DFT results

| formula | symmetry | functional | calculated band gap Eg [eV] |
|---|---|---|---|
| hexagonal osmium monoboride | P-6m2, no. 187 | r2SCAN meta-GGA | 0.0 |